[HSE06 hybrid DFT] half-Heusler YPdSb in F-43m: calculated minimum direct energy gap = 1.33 eV
[DFT (PBE)] CaZnPH in P4/nmm: formation energy from the elements = -0.65 eV atom⁻¹
[HSE06 hybrid DFT] PbBrF in P4/nmm: calculated band-gap energy = 3.52 eV
[r2SCAN+U] perovskite PrMnO3 (remark: 4f moments left out): maximum on-site magnetic moment = 3.37 μ_B, saturation magnetization = 0.76 T, absolute value of the spin polarization at E_F = 100 %, magnetic energy difference ΔE = E_other − E_FM (lowest-energy other order) = 7 meV per magnetic atom
[r2SCAN meta-GGA] Ba3Tb2O5Cl2 in I4/mmm: ρ_calc = 5.94 g cm⁻³, signed distance to the hull of all other phases (positive above) = 4 meV per atom
[r2SCAN meta-GGA] K2CO3 in P63/mmc: ρ_calc = 2.36 g cm⁻³, signed distance to the hull of all other phases (positive above) = 15 meV per atom, E_coh = 4.87 eV atom⁻¹; vs experiment: K2CO3 (monoclinic, P21/c): density = 2.428 g/cm³
[r2SCAN meta-GGA] Na2MgSiO4 in Pc: ε_elec from r2SCAN = 2.41
[r2SCAN meta-GGA] Na3GdO3 in Pmmm: calculated band-gap energy = 1.71 eV
[DFT (PBE)] Ca2AsI in R-3m: calculated band-gap energy = 1.57 eV
[HSE06 hybrid DFT] CaZrTeO6 in Pc: calculated minimum direct energy gap = 4.59 eV
[r2SCAN+rVV10] LaH(CN2) in Cmcm: ρ_calc = 4.55 g cm⁻³, signed distance to the hull of all other phases (positive above) = 15 meV per atom, E_coh = 5.66 eV atom⁻¹
[r2SCAN meta-GGA] RbLuSe2 in R-3m: magnetic moment per atom = 0.00 μB per atom